Relaxed structures from a DFT study of the reaction SiCl4 → SiCl3* + Cl* (dissociative adsorption) on bare Ge(100), with buckled dimers (p(2×2))

They can include metastable forms and reference structures, such as a clean host or a free molecule. Learned potentials proposed many of the starting structures, and made any amorphous part.

A slab (Cl4Ge56H16Si), relaxed in r2SCAN+rVV10 with the first 32 atoms held:
77
Lattice="11.3135 0 0 0 11.3135 0 0 0 27.5" pbc="T T F"
H 3.683 0.842 6.007
H 9.322 0.855 6
H 4.815 1.974 6.007
H 10.459 1.992 6
H 0.855 3.665 6
H 6.498 3.683 6.007
H 1.992 4.802 6
H 7.63 4.815 6.007
H 3.665 6.511 6
H 9.34 6.498 6.007
H 4.802 7.649 6
H 10.472 7.63 6.007
H 0.842 9.34 6.007
H 6.511 9.322 6
H 1.974 10.472 6.007
H 7.649 10.459 6
Ge 2.828 0 6.938
Ge 8.485 0 6.938
Ge 0 2.828 6.938
Ge 5.657 2.828 6.938
Ge 2.828 5.657 6.938
Ge 8.485 5.657 6.938
Ge 0 8.485 6.938
Ge 5.657 8.485 6.938
Ge 1.414 1.414 8.352
Ge 7.071 1.414 8.352
Ge 4.243 4.243 8.352
Ge 9.899 4.243 8.352
Ge 1.414 7.071 8.352
Ge 7.071 7.071 8.352
Ge 4.243 9.899 8.352
Ge 9.899 9.899 8.352
Ge 11.306 0.006 9.761
Ge 8.53 2.781 9.759
Ge 2.783 2.875 9.76
Ge 0.006 5.652 9.761
Ge 5.649 5.665 9.76
Ge 2.872 8.438 9.758
Ge 8.44 8.532 9.762
Ge 5.668 11.307 9.758
Ge 4.228 1.442 11.075
Ge 7.097 4.22 11.078
Ge 9.88 7.101 11.084
Ge 1.441 9.875 11.079
Ge 9.917 1.387 11.262
Ge 1.388 4.266 11.262
Ge 4.263 7.048 11.262
Ge 7.046 9.923 11.265
Ge 2.842 0.001 12.451
Ge 5.658 2.835 12.469
Ge 8.49 5.655 12.463
Ge 11.312 8.496 12.477
Ge 8.48 0 12.729
Ge 11.31 2.823 12.714
Ge 2.822 5.661 12.72
Ge 5.65 8.489 12.719
Ge 1.567 1.423 14.021
Ge 7.21 7.09 14.044
Ge 7.097 1.573 14.064
Ge 4.19 4.084 14.058
Ge 9.749 4.205 14.058
Ge 1.447 7.23 14.066
Ge 9.852 9.739 14.072
Ge 4.084 9.871 14.062
Ge 4.954 0.7 14.841
Ge 6.328 4.96 14.832
Ge 10.624 6.342 14.829
Ge 0.677 10.617 14.854
Ge 3.243 2.373 15.658
Ge 8.029 3.286 15.667
Ge 8.919 8.008 15.662
Ge 2.387 8.93 15.69
Cl 10.959 1.21 17.298
Cl 7.926 11.181 17.422
Si 9.647 0.157 18.444
Cl 10.487 9.691 18.895
Cl 9.265 1.202 20.126

A slab (Cl4Ge56H16Si), relaxed in r2SCAN+rVV10 with the first 32 atoms held:
77
Lattice="11.3135 0 0 0 11.3135 0 0 0 27.5" pbc="T T F"
H 3.683 0.842 6.007
H 9.322 0.855 6
H 4.815 1.974 6.007
H 10.459 1.992 6
H 0.855 3.665 6
H 6.498 3.683 6.007
H 1.992 4.802 6
H 7.63 4.815 6.007
H 3.665 6.511 6
H 9.34 6.498 6.007
H 4.802 7.649 6
H 10.472 7.63 6.007
H 0.842 9.34 6.007
H 6.511 9.322 6
H 1.974 10.472 6.007
H 7.649 10.459 6
Ge 2.828 0 6.938
Ge 8.485 0 6.938
Ge 0 2.828 6.938
Ge 5.657 2.828 6.938
Ge 2.828 5.657 6.938
Ge 8.485 5.657 6.938
Ge 0 8.485 6.938
Ge 5.657 8.485 6.938
Ge 1.414 1.414 8.352
Ge 7.071 1.414 8.352
Ge 4.243 4.243 8.352
Ge 9.899 4.243 8.352
Ge 1.414 7.071 8.352
Ge 7.071 7.071 8.352
Ge 4.243 9.899 8.352
Ge 9.899 9.899 8.352
Ge 11.306 0.009 9.759
Ge 8.531 2.783 9.76
Ge 2.784 2.873 9.759
Ge 0.008 5.648 9.761
Ge 5.648 5.664 9.76
Ge 2.874 8.44 9.76
Ge 8.44 8.53 9.758
Ge 5.665 11.306 9.762
Ge 4.218 1.438 11.081
Ge 7.091 4.218 11.078
Ge 9.876 7.095 11.078
Ge 1.438 9.879 11.078
Ge 9.922 1.391 11.263
Ge 1.394 4.263 11.263
Ge 4.265 7.048 11.263
Ge 7.05 9.92 11.262
Ge 2.829 0 12.468
Ge 5.657 2.827 12.469
Ge 8.486 5.652 12.459
Ge 0.005 8.485 12.461
Ge 0.003 2.826 12.721
Ge 2.831 5.654 12.722
Ge 5.661 8.482 12.72
Ge 8.489 11.309 12.72
Ge 9.745 4.216 14.043
Ge 1.443 7.227 14.045
Ge 1.565 1.44 14.064
Ge 7.107 1.564 14.057
Ge 4.215 4.09 14.064
Ge 7.229 7.096 14.056
Ge 9.872 9.74 14.059
Ge 4.093 9.867 14.056
Ge 4.968 0.691 14.842
Ge 6.359 4.957 14.841
Ge 0.698 10.61 14.843
Ge 10.631 6.341 14.864
Ge 3.275 2.38 15.669
Ge 8.056 3.267 15.664
Ge 8.917 8.051 15.682
Ge 2.392 8.918 15.665
Cl 0.625 5.008 17.403
Cl 8.997 5.627 18.765
Cl 0.044 7.96 18.757
Si 10.977 5.985 18.913
Cl 0.36 5.287 20.675

A slab (Cl4Ge56H16Si), relaxed in r2SCAN+rVV10 with the first 32 atoms held:
77
Lattice="11.3135 0 0 0 11.3135 0 0 0 27.5" pbc="T T F"
H 3.683 0.842 6.007
H 9.322 0.855 6
H 4.815 1.974 6.007
H 10.459 1.992 6
H 0.855 3.665 6
H 6.498 3.683 6.007
H 1.992 4.802 6
H 7.63 4.815 6.007
H 3.665 6.511 6
H 9.34 6.498 6.007
H 4.802 7.649 6
H 10.472 7.63 6.007
H 0.842 9.34 6.007
H 6.511 9.322 6
H 1.974 10.472 6.007
H 7.649 10.459 6
Ge 2.828 0 6.938
Ge 8.485 0 6.938
Ge 0 2.828 6.938
Ge 5.657 2.828 6.938
Ge 2.828 5.657 6.938
Ge 8.485 5.657 6.938
Ge 0 8.485 6.938
Ge 5.657 8.485 6.938
Ge 1.414 1.414 8.352
Ge 7.071 1.414 8.352
Ge 4.243 4.243 8.352
Ge 9.899 4.243 8.352
Ge 1.414 7.071 8.352
Ge 7.071 7.071 8.352
Ge 4.243 9.899 8.352
Ge 9.899 9.899 8.352
Ge 11.307 0.008 9.759
Ge 8.532 2.782 9.76
Ge 2.782 2.873 9.758
Ge 0.008 5.648 9.761
Ge 5.65 5.664 9.759
Ge 2.875 8.439 9.76
Ge 8.439 8.529 9.758
Ge 5.665 11.305 9.762
Ge 4.223 1.443 11.079
Ge 7.1 4.225 11.077
Ge 9.879 7.1 11.077
Ge 1.445 9.883 11.078
Ge 9.921 1.387 11.263
Ge 1.392 4.26 11.263
Ge 4.265 7.045 11.263
Ge 7.049 9.917 11.262
Ge 2.837 0.003 12.47
Ge 5.663 2.834 12.462
Ge 8.496 5.655 12.465
Ge 0.01 8.49 12.458
Ge 0.001 2.821 12.721
Ge 2.829 5.65 12.719
Ge 5.662 8.475 12.722
Ge 8.489 11.304 12.719
Ge 7.091 1.551 14.047
Ge 1.429 7.213 14.037
Ge 1.564 1.436 14.063
Ge 4.214 4.088 14.06
Ge 9.738 4.196 14.052
Ge 7.232 7.094 14.06
Ge 9.872 9.736 14.059
Ge 4.086 9.846 14.062
Ge 4.955 0.672 14.838
Ge 6.358 4.952 14.84
Ge 0.697 10.605 14.842
Ge 10.622 6.32 14.864
Ge 3.276 2.376 15.665
Ge 8.04 3.247 15.665
Ge 8.924 8.043 15.687
Ge 2.378 8.9 15.666
Cl 0.701 5.078 17.42
Cl 9.041 5.589 18.746
Cl 11.312 8.007 18.769
Si 11.005 6.019 18.92
Cl 0.391 5.348 20.691

A slab (Cl4Ge56H16Si), relaxed in r2SCAN+rVV10 with the first 32 atoms held:
77
Lattice="11.3135 0 0 0 11.3135 0 0 0 27.5" pbc="T T F"
H 3.683 0.842 6.007
H 9.322 0.855 6
H 4.815 1.974 6.007
H 10.459 1.992 6
H 0.855 3.665 6
H 6.498 3.683 6.007
H 1.992 4.802 6
H 7.63 4.815 6.007
H 3.665 6.511 6
H 9.34 6.498 6.007
H 4.802 7.648 6
H 10.472 7.63 6.007
H 0.842 9.34 6.007
H 6.511 9.322 6
H 1.974 10.472 6.007
H 7.648 10.459 6
Ge 2.828 0 6.938
Ge 8.485 0 6.938
Ge 0 2.828 6.938
Ge 5.657 2.828 6.938
Ge 2.828 5.657 6.938
Ge 8.485 5.657 6.938
Ge 0 8.485 6.938
Ge 5.657 8.485 6.938
Ge 1.414 1.414 8.352
Ge 7.071 1.414 8.352
Ge 4.243 4.243 8.352
Ge 9.899 4.243 8.352
Ge 1.414 7.071 8.352
Ge 7.071 7.071 8.352
Ge 4.243 9.899 8.352
Ge 9.899 9.899 8.352
Ge 11.307 0.011 9.757
Ge 8.533 2.782 9.76
Ge 2.779 2.875 9.756
Ge 0.006 5.649 9.76
Ge 5.653 5.663 9.761
Ge 2.876 8.439 9.759
Ge 8.436 8.53 9.757
Ge 5.664 11.307 9.76
Ge 4.219 1.443 11.074
Ge 7.104 4.223 11.083
Ge 9.877 7.1 11.077
Ge 1.446 9.888 11.073
Ge 9.924 1.389 11.263
Ge 1.386 4.261 11.262
Ge 4.266 7.043 11.262
Ge 7.046 9.919 11.26
Ge 0.004 8.502 12.447
Ge 2.838 0.005 12.47
Ge 5.655 2.834 12.459
Ge 8.499 5.659 12.478
Ge 0.001 2.821 12.728
Ge 2.822 5.652 12.713
Ge 5.659 8.478 12.719
Ge 8.488 11.306 12.714
Ge 7.086 1.548 14.035
Ge 1.419 7.22 14.017
Ge 1.572 1.441 14.065
Ge 4.203 4.09 14.056
Ge 9.738 4.188 14.074
Ge 7.227 7.105 14.065
Ge 9.868 9.741 14.057
Ge 4.082 9.841 14.06
Ge 4.957 0.666 14.829
Ge 6.342 4.964 14.824
Ge 0.695 10.611 14.839
Ge 10.614 6.329 14.855
Ge 3.287 2.371 15.669
Ge 8.003 3.253 15.655
Ge 8.928 8.045 15.687
Ge 2.367 8.896 15.656
Cl 1.316 5.363 17.354
Cl 11.199 2.374 17.462
Si 0.109 4.134 18.434
Cl 9.629 5.039 18.643
Cl 0.942 3.808 20.242

A slab (Cl4Ge56H16Si), relaxed in r2SCAN+rVV10 with the first 32 atoms held:
77
Lattice="11.3135 0 0 0 11.3135 0 0 0 27.5" pbc="T T F"
H 3.683 0.842 6.007
H 9.322 0.855 6
H 4.815 1.974 6.007
H 10.459 1.992 6
H 0.855 3.665 6
H 6.498 3.683 6.007
H 1.992 4.802 6
H 7.63 4.815 6.007
H 3.665 6.511 6
H 9.34 6.498 6.007
H 4.802 7.649 6
H 10.472 7.63 6.007
H 0.842 9.34 6.007
H 6.511 9.322 6
H 1.974 10.472 6.007
H 7.649 10.459 6
Ge 2.828 0 6.938
Ge 8.485 0 6.938
Ge 0 2.828 6.938
Ge 5.657 2.828 6.938
Ge 2.828 5.657 6.938
Ge 8.485 5.657 6.938
Ge 0 8.485 6.938
Ge 5.657 8.485 6.938
Ge 1.414 1.414 8.352
Ge 7.071 1.414 8.352
Ge 4.243 4.243 8.352
Ge 9.899 4.243 8.352
Ge 1.414 7.071 8.352
Ge 7.071 7.071 8.352
Ge 4.243 9.899 8.352
Ge 9.899 9.899 8.352
Ge 11.303 0.013 9.755
Ge 8.525 2.788 9.755
Ge 2.785 2.872 9.766
Ge 0.016 5.641 9.762
Ge 5.644 5.667 9.755
Ge 2.868 8.445 9.755
Ge 8.45 8.52 9.76
Ge 5.659 11.311 9.766
Ge 4.216 1.44 11.102
Ge 7.084 4.222 11.071
Ge 9.888 7.084 11.083
Ge 1.434 9.886 11.071
Ge 9.925 1.404 11.253
Ge 1.398 4.259 11.277
Ge 4.253 7.046 11.253
Ge 7.055 9.915 11.252
Ge 8.51 5.613 12.441
Ge 0.044 8.462 12.443
Ge 5.67 2.833 12.483
Ge 2.824 11.3 12.481
Ge 8.471 0.021 12.697
Ge 11.306 2.824 12.735
Ge 2.832 5.665 12.735
Ge 5.635 8.499 12.697
Ge 9.731 4.217 14.049
Ge 7.136 7.006 13.971
Ge 1.44 7.239 14.05
Ge 9.962 9.833 13.974
Ge 1.571 1.447 14.076
Ge 7.108 1.568 14.077
Ge 4.207 4.085 14.077
Ge 4.089 9.865 14.075
Ge 4.965 0.694 14.849
Ge 6.36 4.884 14.897
Ge 0.77 10.609 14.897
Ge 10.844 6.127 15.139
Ge 9.069 7.899 15.181
Ge 3.271 2.384 15.69
Ge 8.099 3.233 15.71
Ge 2.424 8.875 15.709
Cl 11.288 5.68 17.239
Cl 6.963 10.034 17.18
Si 8.405 8.568 17.336
Cl 7.593 7.013 18.381
Cl 9.971 9.354 18.385

A slab (Cl4Ge56H16Si), relaxed in r2SCAN+rVV10 with the first 32 atoms held:
77
Lattice="11.3135 0 0 0 11.3135 0 0 0 27.5" pbc="T T F"
H 3.683 0.842 6.007
H 9.322 0.855 6
H 4.815 1.974 6.007
H 10.459 1.992 6
H 0.855 3.665 6
H 6.498 3.683 6.007
H 1.992 4.802 6
H 7.63 4.815 6.007
H 3.665 6.511 6
H 9.34 6.498 6.007
H 4.802 7.649 6
H 10.472 7.63 6.007
H 0.842 9.34 6.007
H 6.511 9.322 6
H 1.974 10.472 6.007
H 7.649 10.459 6
Ge 2.828 0 6.938
Ge 8.485 0 6.938
Ge 0 2.828 6.938
Ge 5.657 2.828 6.938
Ge 2.828 5.657 6.938
Ge 8.485 5.657 6.938
Ge 0 8.485 6.938
Ge 5.657 8.485 6.938
Ge 1.414 1.414 8.352
Ge 7.071 1.414 8.352
Ge 4.243 4.243 8.352
Ge 9.899 4.243 8.352
Ge 1.414 7.071 8.352
Ge 7.071 7.071 8.352
Ge 4.243 9.899 8.352
Ge 9.899 9.899 8.352
Ge 11.303 0.015 9.756
Ge 8.524 2.789 9.756
Ge 2.786 2.872 9.767
Ge 0.018 5.638 9.756
Ge 5.643 5.666 9.758
Ge 2.869 8.446 9.756
Ge 8.448 8.522 9.759
Ge 5.658 11.312 9.766
Ge 4.215 1.439 11.105
Ge 7.083 4.219 11.077
Ge 9.888 7.079 11.069
Ge 1.434 9.886 11.07
Ge 9.925 1.408 11.256
Ge 1.397 4.261 11.276
Ge 4.253 7.047 11.257
Ge 7.053 9.917 11.253
Ge 8.512 5.619 12.435
Ge 0.039 8.455 12.427
Ge 5.668 2.826 12.492
Ge 2.821 11.301 12.484
Ge 8.473 0.021 12.698
Ge 11.305 2.833 12.738
Ge 2.828 5.666 12.737
Ge 5.637 8.499 12.702
Ge 9.73 4.234 14.049
Ge 7.151 7.011 13.968
Ge 1.429 7.244 14.044
Ge 9.965 9.819 13.953
Ge 1.57 1.456 14.078
Ge 7.114 1.562 14.091
Ge 4.204 4.088 14.08
Ge 4.09 9.867 14.078
Ge 4.969 0.69 14.864
Ge 6.36 4.89 14.884
Ge 0.764 10.615 14.88
Ge 10.84 6.138 15.158
Ge 9.054 7.926 15.222
Ge 3.273 2.385 15.693
Ge 8.098 3.246 15.705
Ge 2.413 8.881 15.698
Cl 0.061 5.613 17.215
Cl 6.141 8.784 17.189
Si 8.2 8.833 17.246
Cl 8.728 10.815 17.402
Cl 8.806 7.87 18.931

A slab (Cl4Ge56H16Si), relaxed in r2SCAN+rVV10 with the first 32 atoms held:
77
Lattice="11.3135 0 0 0 11.3135 0 0 0 27.5" pbc="T T F"
H 3.683 0.842 6.007
H 9.322 0.855 6
H 4.815 1.974 6.007
H 10.459 1.992 6
H 0.855 3.665 6
H 6.498 3.683 6.007
H 1.992 4.802 6
H 7.63 4.815 6.007
H 3.665 6.511 6
H 9.34 6.498 6.007
H 4.802 7.649 6
H 10.472 7.63 6.007
H 0.842 9.34 6.007
H 6.511 9.322 6
H 1.974 10.472 6.007
H 7.649 10.459 6
Ge 2.828 0 6.938
Ge 8.485 0 6.938
Ge 0 2.828 6.938
Ge 5.657 2.828 6.938
Ge 2.828 5.657 6.938
Ge 8.485 5.657 6.938
Ge 0 8.485 6.938
Ge 5.657 8.485 6.938
Ge 1.414 1.414 8.352
Ge 7.071 1.414 8.352
Ge 4.243 4.243 8.352
Ge 9.899 4.243 8.352
Ge 1.414 7.071 8.352
Ge 7.071 7.071 8.352
Ge 4.243 9.899 8.352
Ge 9.899 9.899 8.352
Ge 11.311 0.002 9.765
Ge 8.517 2.797 9.757
Ge 2.792 2.867 9.756
Ge 0.015 5.647 9.758
Ge 5.641 5.673 9.762
Ge 2.875 8.438 9.764
Ge 8.447 8.521 9.755
Ge 5.666 11.299 9.758
Ge 4.226 1.43 11.078
Ge 7.081 4.232 11.086
Ge 9.883 7.088 11.078
Ge 1.443 9.869 11.094
Ge 9.911 1.403 11.242
Ge 1.417 4.275 11.253
Ge 4.261 7.053 11.281
Ge 7.038 9.896 11.253
Ge 2.834 0.004 12.477
Ge 5.617 2.856 12.453
Ge 8.458 5.696 12.452
Ge 11.307 8.48 12.479
Ge 0.02 2.825 12.677
Ge 8.488 11.294 12.676
Ge 2.84 5.648 12.751
Ge 5.665 8.474 12.752
Ge 1.558 1.461 14.048
Ge 6.998 1.46 13.973
Ge 9.854 4.316 13.974
Ge 4.248 4.085 14.079
Ge 7.229 7.066 14.078
Ge 1.458 7.235 14.081
Ge 9.85 9.757 14.05
Ge 4.078 9.856 14.081
Ge 0.666 10.646 14.813
Ge 4.867 0.7 14.885
Ge 10.616 6.446 14.888
Ge 7.922 3.391 15.171
Ge 6.149 5.165 15.233
Ge 3.214 2.431 15.69
Ge 8.88 8.1 15.693
Ge 2.343 8.97 15.678
Cl 8.564 2.743 17.16
Si 5.803 5.522 17.549
Cl 4.38 6.979 17.797
Cl 5.142 3.834 18.493
Cl 7.507 6.147 18.489

A slab (Cl4Ge56H16Si), relaxed in r2SCAN+rVV10 with the first 32 atoms held:
77
Lattice="11.3135 0 0 0 11.3135 0 0 0 27.5" pbc="T T F"
H 3.683 0.842 6.007
H 9.322 0.855 6
H 4.815 1.974 6.007
H 10.459 1.992 6
H 0.855 3.665 6
H 6.498 3.683 6.007
H 1.992 4.802 6
H 7.63 4.815 6.007
H 3.665 6.511 6
H 9.34 6.498 6.007
H 4.802 7.648 6
H 10.472 7.63 6.007
H 0.842 9.34 6.007
H 6.511 9.322 6
H 1.974 10.472 6.007
H 7.648 10.459 6
Ge 2.828 0 6.938
Ge 8.485 0 6.938
Ge 0 2.828 6.938
Ge 5.657 2.828 6.938
Ge 2.828 5.657 6.938
Ge 8.485 5.657 6.938
Ge 0 8.485 6.938
Ge 5.657 8.485 6.938
Ge 1.414 1.414 8.352
Ge 7.071 1.414 8.352
Ge 4.243 4.243 8.352
Ge 9.899 4.243 8.352
Ge 1.414 7.071 8.352
Ge 7.071 7.071 8.352
Ge 4.243 9.899 8.352
Ge 9.899 9.899 8.352
Ge 11.304 0.012 9.754
Ge 8.526 2.787 9.755
Ge 2.785 2.872 9.765
Ge 0.016 5.64 9.761
Ge 5.645 5.666 9.755
Ge 2.87 8.444 9.755
Ge 8.45 8.52 9.76
Ge 5.659 11.311 9.767
Ge 4.215 1.44 11.103
Ge 7.085 4.222 11.072
Ge 9.888 7.083 11.082
Ge 1.435 9.885 11.07
Ge 9.926 1.403 11.253
Ge 1.398 4.259 11.277
Ge 4.254 7.044 11.253
Ge 7.055 9.915 11.252
Ge 8.511 5.612 12.441
Ge 0.046 8.459 12.44
Ge 5.671 2.831 12.483
Ge 2.824 11.299 12.483
Ge 8.474 0.02 12.697
Ge 11.306 2.824 12.736
Ge 2.833 5.665 12.736
Ge 5.636 8.498 12.698
Ge 9.733 4.218 14.049
Ge 7.137 7.005 13.973
Ge 9.966 9.831 13.97
Ge 1.571 1.448 14.079
Ge 7.111 1.567 14.077
Ge 4.206 4.084 14.078
Ge 1.441 7.239 14.05
Ge 4.09 9.863 14.076
Ge 4.968 0.691 14.847
Ge 6.361 4.882 14.894
Ge 0.772 10.608 14.897
Ge 10.846 6.126 15.14
Ge 9.07 7.9 15.181
Ge 3.274 2.382 15.691
Ge 8.101 3.232 15.711
Ge 2.426 8.873 15.711
Cl 11.293 5.676 17.239
Cl 7.002 10.071 17.186
Si 8.431 8.592 17.337
Cl 7.619 7.054 18.406
Cl 10.021 9.372 18.356
